{"compound": "Y2ScAlO6", "space_group": "R-3", "system": "(11-20) surface, 10.9 Å film", "method": "PBEsol", "surface energy σ [J m-2]": 1.23}